hydroxylated α-Al₂O₃(0001) slab bearing 15.3 bridging OH per square nanometer of surface, band of the symmetric Hf-O stretch of O bonded to two Al and Hf (mixed with the skeletal bend at Al bonded to six O; symmetric Al-O stretch of O bonded to two Al and Hf; one mode per cell) at the reacting site after the step O-H* + (O)2HfCl2* → (O)3HfCl* + HCl (earlier: HfCl4 binds at O-H and loses Cl as HCl, then the grafted group loses Cl as HCl to another O-H), 1.4 nm² cell
functional: r2SCAN+rVV10
remark: the product may have lower forms
mean length of the bonds involved in the stretch: 1.912 Å
Cartesian spring constant between the bonded atoms along the internuclear axis: 24.3 eV/Å²
contribution of the assigned motion to the band: 45 %

4H-SiC (space group #186), Mo_Si, 4H polytype, charge -1, spin 3/2, on the quasi-cubic site of Si, about Cs symmetry, nucleus: Si with 4 C at 1.85 to 1.91 Å, 3.16 Å from the atom with the most spin, mean of 2 alike
functional: HSE06
remark: the isotropic part lacks core polarization
²⁹Si HFC A_xx (principal value of smallest magnitude): -14.2 MHz
²⁹Si A-tensor principal component of second-largest magnitude: -14.8 MHz
silicon-29 hyperfine interaction along the principal axis of strongest coupling: -16.8 MHz

amorphous In-Ga-Zn oxide (In:Ga:Zn = 5:1:3), In atom (bonded to 6 O; 3.84 Å from the defect) at an O vacancy with one H 3.8 Å away (charge -1; as H on metal; the missing O was bonded to 1 Ga and 2 Zn; the metals nearest to the vacant site are In at 1.6 Å, In at 1.8 Å, Zn at 1.9 Å, Zn at 3.5 Å and In at 3.6 Å)
functional: r²SCAN
remark: not checked against measurements; a learned potential made the glass; it may ionize in a larger cell; metals trap two of the electrons, and in HSE06 such forms are almost never as stable as charge +1; without the cell's charged background, about 0.2 eV higher per unit of positive charge; with the core hole its sign may differ
ΔE_B(In 1s, initial state) with respect to the pristine-film In average: -0.04 eV
ΔE_B(In 1s, initial state) with respect to the same site in the defect-free cell: 0.04 eV

gaseous CuBr2, name: copper dibromide
functional: binary-encounter-Bethe (BEB) theory on G0W0 levels//ωB97X-D3(BJ)
remark: not checked against measurements
⟨σ_ion v⟩ for Maxwellian electrons at kT_e = 2 eV: 3.1e-16 m³/s
⟨σ_ion v⟩ for Maxwellian electrons at kT_e = 3 eV: 2.7e-15 m³/s
⟨σ_ion v⟩ for Maxwellian electrons at kT_e = 5 eV: 1.7e-14 m³/s
⟨σ_ion v⟩ for Maxwellian electrons at kT_e = 10 eV: 8.4e-14 m³/s

bare (101̄0)-oriented AlN substrate, etch step CF3I(g) → CF2 (on 1 Al) + F (on 1 Al) + I (on 1 Al), where the CF2 is held only through its F, with no bond from its C to the surface (CF3I breaking its C-I bond), 0.93 nm² cell
functional: r2SCAN+rVV10
remark: not checked against measurements
reactant adsorption energy (negative if bound): -1.11 eV

α-quartz SiO₂ (space group #154), (Cuᵢ + Zr_Si) complex, charge +2, spin 1/2, about C1 symmetry, nucleus: Zr with 4 O at 1.88 to 2.06 Å, part of the defect, 3.0 Å from the atom with the most spin
functional: HSE06
remark: not checked against measurements
quadrupolar coupling constant of ⁹¹Zr: -82.1 MHz
EFG asymmetry (V_xx − V_yy)/V_zz: 0.42

wurtzite AlN with Si on 2.08% of the cation sites and C on 2.08% of the anion sites, stress-free, one quasi-random Al47SiCN47 cell, uniform polarization reversal through the layered hexagonal structure
functional: r2SCAN+rVV10
remark: not checked against measurements
barrier height for polarization switching: 235.9 meV per formula unit
energy difference between the reversed and initial states at fixed dopant positions: 0.0 meV per formula unit
spontaneous polarization P_s (half the switched charge along c): 135.8 μC cm⁻²

Ti (space group P63/mmc), close-packed steps (A and B in turn) on the (0001) surface, unreconstructed, one layer high, from the vicinal (01-14) surface with terraces 5.0 Å wide, with two sorts of step in turn, for the Ti atom with 10 neighbours within 3.41 Å
functional: PBEsol
outward relaxation perpendicular to the vicinal surface relative to the bulk-terminated position: -0.02 Å
mean signed deviation of bond lengths from their bulk values: -0.5 %
centroid of the occupied d-projected DOS with respect to E_F: -1.16 eV

beta-Si3N4 (space group P63/m), C on Si's site next to a vacancy of N, on the N site with 3 Si neighbours at a mean 1.73 Å, net spin 1 μB at charge 0 and 0 μB at charge -1, in a metastable form at charge -1
functional: DD-r2SCAN
remark: such values missed their lab check
E_em for electron capture at q = 0 (vertical, if radiative): 0.94 eV
vertical photoionization energy for electron emission from charge state -1: 3.80 eV
vertical emission energy for radiative hole capture at charge state -1: 3.16 eV
E_abs for hole photoemission to the valence band from q = 0 (vertical): 6.01 eV

hydroxylated hexagonal La₂O₃(0001) (10.0 OH nm⁻²), reaction O-Zr(NMe2)3* + H2O → O-Zr(NMe2)2(OH)* + HNMe2 (co-reactant's ligand exchange; following O-H* + Zr(NMe2)4 → O-Zr(NMe2)3* + HNMe2; the grafted Zr is bonded to one O and two OH of the surface), 1.20 nm² cell
functional: r2SCAN+rVV10
remark: this method missed its lab check on barriers; a higher saddle may lie on the way; the saddle covers only a later part of the step; the saddle covers only part of the step
reverse barrier from the adsorbed products: 0.01 eV

short-circuited TiN(111)/wz-Al₀.₆₇Sc₀.₃₃N(0001)/TiN(111) heterostructure with each electrode terminated by its Ti plane, 8 cation planes thick, ordered alloy with zigzag chains of the rarer cation, rock-salt TiN strained to fit the film, single domain, with Y in place of all the outermost cations at its top interface, polarized away from the top interface
functional: RPBE on r2SCAN+rVV10 geometries
remark: not checked against measurements; the electrode is strained by up to 5.6%; carriers spilled into the film in r2SCAN+rVV10, so barriers and fields reflect a pinned band edge, not the interface
internal electric field along the film normal (positive along the polarization): 13.8 MV/cm

hydroxylated rutile SnO₂(110) with terminal OH at 4.7 nm⁻² and bridging OH at 4.7 nm⁻², reaction O-H* + SnEt4 → O-SnEt3* + C2H6 (first ligand exchange), 1.29 nm² cell
functional: RPBE//r2SCAN+rVV10
remark: r2SCAN+rVV10 missed its lab check on barriers; other bonds change too; sensitive to the slab's thickness
forward reaction barrier from the adsorbed state: 1.17 eV
E_TS relative to separated reactants: 1.70 eV
reverse barrier from the adsorbed products: 1.85 eV
ΔE‡_overall, largest rise from any state to a subsequent one, desorption step included: 1.70 eV

Mo(110) surface with θ_O = 0.5 ML in threefold hollow sites and (2×1) order, one impact of a neutral 50 eV Ar atom, incident at 75° from the normal, on a line that passes 1.74 Å from O 1.1 Å above the top and 1.92 Å from O 1.1 Å above the top, slab at 0 K, depths below the host's highest atom, negative above it
functional: r2SCAN molecular dynamics
remark: one trajectory, not a mean
projectile depth after 26 fs: -3.16 Å
projectile depth after 30.2 fs: -3.01 Å
projectile depth after 55.9 fs: -2.40 Å
projectile depth after 75.1 fs: -2.41 Å
projectile depth after 97 fs: -3.29 Å
projectile depth after 125.5 fs: -4.60 Å

zircon-type ZrSiO₄, (V_O + F_O) complex, in its lowest form at each charge
functional: HSE06
remark: not checked against measurements
ΔV_rel (q = -1, E_F = E_V): 0.1 Å^3
relaxation volume in charge state -1 with the Fermi level at the conduction band minimum: -4.3 Å^3
dE_f/dε_∥ ((001) biaxial strain, tension positive, charge state -1, E_F = E_VBM): -6 meV/%
strain derivative of the defect formation energy for uniaxial stress along [100] (tensile strain positive), charge state -1, E_F at the VBM, minimum over defect orientations: -23 meV/%
maximum strain derivative of the defect formation energy over orientations, uniaxial tension along [100], charge state -1, Fermi level at the VBM: 17 meV/%

2H-MoS₂, (Hᵢ + Re_Mo) complex, 2H polytype, at the measured lattice, charge 0, Cs symmetry
functional: r²SCAN
length of the defect's H-S bond: 1.393 Å
net integrated spin magnetization: 0 Bohr magnetons

aqueous-phase [Fe(C₇H₆N₂)(H₂O)₅]3+, octahedral, sextet, ligand bound by 1 ring N, protonated at ring N; ligand, in any protonation state: benzimidazole
functional: ωB97M-V/SMD//B3LYP-D4 with 12 explicit outer waters
Σq_IAO(outer H2O): 0.93 e